Computed values

At the VASP (PBEsol, Makov-Payne) level, a 3-fold coordinated fluorine atom in a 4 nm HfO<sub>2</sub> dielectric (1.205 nm SiO<sub>2</sub> underlayer, +0.4 V dipole) shows a binding energy E<sub>bind</sub> of 0.000 eV, a base-10 logarithm of the threshold voltage drift in millivolts of -0.192, a log₁₀ J<sub>G</sub> (A cm⁻²) of -4.80 and a log10(RTN/µV) of 2.44.